First-principles data

[RPBE ΔSCF on r2SCAN+rVV10 geometries] bare Cu(100), N atom (in C6H18N3Ti; bonded to 2 C and Ti, and to Cu of the surface) of the adsorbed product of the step Ti(NMe2)4 → Ti(NMe2)3* + NMe2*, coverage 0.99 per nm² (remark: its lab check passed, but had no case like this; the product may have lower forms): N 1s BE (vs. E_F, one-point calibration to experiment) = 398.52 eV
[PBEsol ΔSCF on r2SCAN+rVV10 geometries] hydroxylated (001) face of monoclinic-phase ZrO2 bearing 7.5 bridging OH groups per square nanometer, N atom (in C9H17N2Zr; bonded to 2 C and Zr, and to Zr of the surface) of the adsorbed product of the step O-H* + ZrCp(NMe2)3 → O-Zr(C5H5)(NMe2)2* + HNMe2, surface coverage 0.93 nm⁻² (remark: its lab check passed, but had no case like this; the product may have lower forms): N 1s BE (vs. E_vac of the adsorbate-free surface, one-point calibration to experiment) = 402.97 eV
[HSE06 ΔSCF on r2SCAN+rVV10 geometries] hydroxylated alpha-phase Al2O3 (0001) with 15.3 × 10¹⁴ bridging OH groups per cm², N atom (in C9H24N3Zr; bonded to 2 C and Zr; accepting an H bond from O; one of 3 alike) of the adsorbed product of the step O-H* + Zr(NEtMe)4 → O-Zr(NEtMe)3* + HNEtMe, surface coverage 0.73 nm⁻² (remark: its lab check passed, but had no case like this; the product may have lower forms): N 1s BE (vs. E_vac of the adsorbate-free surface, one-point calibration to experiment) = 401.28 eV
[RPBE ΔSCF on r2SCAN+rVV10 geometries] bare Mo(110) surface, N atom (bonded to 2 C and Zr) of intact adsorbed Zr(NEtMe)4, surface coverage 0.65 nm⁻² (remark: its lab check passed, but had no case like this; the hole is probably overscreened in this small cell; a charge-transfer final state, so the main line may lie higher): N 1s BE (vs. E_F, one-point calibration to experiment) = 398.02 eV